N2H4 adsorbed on the clean Ir(111) surface (not dissociated, surface concentration 0.98E14 cm-2) was studied in vdW-DF2, where its shortest bond from adsorbate N to surface Ir equals 2.25 Å.